Calculated properties

Within r²SCAN, an In atom (with a share of the trapped electrons; neighbours O at 2.14, 2.18, 2.30 and 2.32 Å; nearest metal Ga at 2.61 Å; 1.52 Å from the defect) at an O vacancy with one H 2.6 Å away (charge -1; as H on metal; the missing O was bonded to 1 In, 1 Ga and 1 Zn; the metals nearest to the vacant site are In at 1.5 Å, Ga at 1.6 Å, Ga at 2.6 Å, Ga at 3.5 Å and Ga at 3.6 Å) in amorphous form of InGaZnO4 (remark: a learned potential made the glass; the structure isn't a minimum in HSE06; metals trap two of the electrons, and in HSE06 such forms are almost never as stable as charge +1) is found to have an excess s-electron population in the atomic sphere over that of the same atom in the absence of the defect of 0.12.

Within LAK on r²SCAN geometries, an O atom (bonded to 2 Ga and 1 Zn; 3.29 Å from the defect) at an O vacancy holding one H (charge -1; as H on metal; the missing O was bonded to 2 In, 1 Ga and 1 Zn; nearest metals Ga at 1.9 Å, Zn at 2.1 Å, In at 2.2 Å, In at 2.4 Å and In at 3.6 Å) in amorphous In-Ga-Zn-O (In:Ga:Zn = 3:2:1) (remark: such values missed their lab check; a learned potential made the glass; it may ionize in a larger cell; metals trap two of the electrons, and in HSE06 such forms are almost never as stable as charge +1) is found to have an electric quadrupole coupling constant C_Q of the O-17 nucleus of 5.25 MHz.